| formula | space group | case | functional | computed bandgap energy [eV] |
|---|---|---|---|---|
| Mg$_2$Sn$_3$O$_5$ | R3m | keeping the Mg$_2$Zn$_3$O$_5$ lattice | PBEsol | 0.00 |